DFT results

According to r²SCAN+U, cubic Ni2TiO4 (nickel orthotitanate) (Fd-3m) (T = 300 K) has a size of cubic forces relative to harmonic forces in per cent for classical thermal motion of 17, a percentage contribution of four-phonon processes to the scattering of heat-carrying phonons of 4 and a coherences' conductivity κC as a percentage of total lattice thermal conductivity of 2. At the r²SCAN+rVV10 level, monoclinic CaSr2BaSe4 (P2/m) (T = 300 K) shows a size of cubic forces relative to harmonic forces in per cent for classical thermal motion of 18, a percentage contribution of four-phonon processes to the scattering of heat-carrying phonons of 11 and a coherences' conductivity κC as a percentage of total lattice thermal conductivity of 3. At the DFT (r2SCAN) level, monoclinic Cr5RbSe8 (C2/m) (T = 600 K) shows a size of cubic forces relative to harmonic forces in per cent for classical thermal motion of 24, a percentage contribution of four-phonon processes to the scattering of heat-carrying phonons of 23 and a coherences' conductivity κC as a percentage of total lattice thermal conductivity of 17. At the DFT (r2SCAN) level, trigonal Ta4Ca5O15 (P-3c1) (T = 600 K) shows a size of cubic forces relative to harmonic forces in per cent for classical thermal motion of 20, a percentage contribution of four-phonon processes to the scattering of heat-carrying phonons of 14 and a coherences' conductivity κC as a percentage of total lattice thermal conductivity of 48. According to DFT (r2SCAN), monoclinic AlBiSr3O6 (P2_1/c) (T = 600 K) has a size of cubic forces relative to harmonic forces in per cent for classical thermal motion of 23, a percentage contribution of four-phonon processes to the scattering of heat-carrying phonons of 9 and a coherences' conductivity κC as a percentage of total lattice thermal conductivity of 28. At the r²SCAN+rVV10 level, SnBSe3 (P1) (at 600 K) shows a size of cubic forces relative to harmonic forces in per cent for classical thermal motion of 24, a percentage contribution of four-phonon processes to the scattering of heat-carrying phonons of 16 and a coherences' conductivity κC as a percentage of total lattice thermal conductivity of 24. At the r²SCAN+rVV10 level, trigonal Ga2Mn2Se5 (P-3m1) (T = 300 K) shows a size of cubic forces relative to harmonic forces in per cent for classical thermal motion of 21, a percentage contribution of four-phonon processes to the scattering of heat-carrying phonons of 10 and a coherences' conductivity κC as a percentage of total lattice thermal conductivity of 5. At the r²SCAN+rVV10 level, tetragonal Ca4SrTe5 (I4/mmm) (T = 300 K) shows a size of cubic forces relative to harmonic forces in per cent for classical thermal motion of 20, a percentage contribution of four-phonon processes to the scattering of heat-carrying phonons of 11 and a coherences' conductivity κC as a percentage of total lattice thermal conductivity of 2. According to r²SCAN+rVV10, monoclinic TeO3 (tellurium trioxide) (C2/m) (T = 300 K) has a size of cubic forces relative to harmonic forces in per cent for classical thermal motion of 12, a percentage contribution of four-phonon processes to the scattering of heat-carrying phonons of 5 and a coherences' conductivity κC as a percentage of total lattice thermal conductivity of 0.00. According to r²SCAN+rVV10, cubic In4As3P (P-43m) (T = 300 K) has a size of cubic forces relative to harmonic forces in per cent for classical thermal motion of 18, a percentage contribution of four-phonon processes to the scattering of heat-carrying phonons of 34 and a coherences' conductivity κC as a percentage of total lattice thermal conductivity of 1. According to DFT (r2SCAN), trigonal SnMgTeO6 (P-31c) (T = 600 K) has a size of cubic forces relative to harmonic forces in per cent for classical thermal motion of 18, a percentage contribution of four-phonon processes to the scattering of heat-carrying phonons of 9 and a coherences' conductivity κC as a percentage of total lattice thermal conductivity of 11. At the DFT (r2SCAN) level, rhombohedral HgMgS2 (R3m) (T = 300 K) shows a size of cubic forces relative to harmonic forces in per cent for classical thermal motion of 26, a percentage contribution of four-phonon processes to the scattering of heat-carrying phonons of 31 and a coherences' conductivity κC as a percentage of total lattice thermal conductivity of 3. At the r²SCAN+rVV10 level, NbCl4 (C2/m) (at 600 K) shows a size of cubic forces relative to harmonic forces in per cent for classical thermal motion of 24, a percentage contribution of four-phonon processes to the scattering of heat-carrying phonons of 31 and a coherences' conductivity κC as a percentage of total lattice thermal conductivity of 15. At the DFT (r2SCAN) level, cubic W7Ti (Im-3m) (T = 300 K) shows a size of cubic forces relative to harmonic forces in per cent for classical thermal motion of 7 and a percentage contribution of four-phonon processes to the scattering of heat-carrying phonons of 5. At the DFT (r2SCAN) level, monoclinic AlCs3Ge2O7 (C2/c) (T = 300 K) shows a size of cubic forces relative to harmonic forces in per cent for classical thermal motion of 17, a percentage contribution of four-phonon processes to the scattering of heat-carrying phonons of 15 and a coherences' conductivity κC as a percentage of total lattice thermal conductivity of 22. According to DFT (r2SCAN), trigonal IrSnSrO6 (P-31c) (T = 600 K) has a size of cubic forces relative to harmonic forces in per cent for classical thermal motion of 21, a percentage contribution of four-phonon processes to the scattering of heat-carrying phonons of 11 and a coherences' conductivity κC as a percentage of total lattice thermal conductivity of 11.